Computed values

Crystal	Space group	Method	Lowest optical phonon at the zone centre (negative if imaginary) [cm⁻¹]
tetragonal Al<sub>2</sub>PAs	P-4m2	DFT (PBEsol)	83.66
hexagonal Ti<sub>6</sub>Ge<sub>2</sub>Si	P-62m	DFT (PBEsol)	134.7
B2NP	Pmn21	PET-OMAD-S (machine-learned potential)	230.9
tetragonal HfTaZr<sub>2</sub>Ge<sub>2</sub>	P4mm	hybrid DFT (HSE06)	77.57
tetragonal PbZn<sub>3</sub>Te<sub>4</sub>	I-42m	DFT (PBEsol)	28.32
orthorhombic Zr<sub>6</sub>FeCd<sub>5</sub>	Immm	DFT (PBEsol)	10.42
tetragonal Sc<sub>3</sub>CoIn<sub>2</sub>	P4/mmm	MACE-MPA-0 (machine-learned potential)	64.91
CsNa5As2	Immm	DFT (PBEsol)	29.82